First-principles data

Formula & Space group & Case & Theory & Result \\
\hline
HT-TiPtGe & - & - & SOGGA & density of states N(E) averaged over approximately EF ± 0.4 eV 0.448 states/eV per atom \\
Cu5 Rh1 & P4/mmm & - & TM & density of states N(E) averaged over approximately EF ± 0.2 eV 0.678 states/eV per atom \\
Hg1 Te5 Zn4 & R3m & using the Cd4HgTe5 cell parameters & r²SCAN & ⟨dNN⟩ 2.800 angstrom; mean bond length between the Zn site and its 4 nearest neighbours 2.819 angstrom \\
Mg3ZnS4 & R-3m & - & r²SCAN & lowest zone-center optical phonon frequency (negative if imaginary) 78.89 cm-1; ⟨ε∞⟩ 5.563; n∞ (orientational average) 2.359; optical birefringence (extraordinary minus ordinary) -0.033 \\
Pd1 Si2 Y1 & R-3m & - & r²SCAN & E_form -0.79 eV per atom \\
Mg1 Se4 Tl2 & P-42m & using the MgIn2Se4 cell parameters & r2SCAN-L & calculated minimum direct energy gap 0.503 eV \\
RbPbSbBr6 & P312 & - & PET-MAD-S 1.6 (machine-learned potential) & E_form -1.24 eV per atom \\
Se4I4BrCl3 & P1 & - & rVV10 & E_form -0.34 eV per atom \\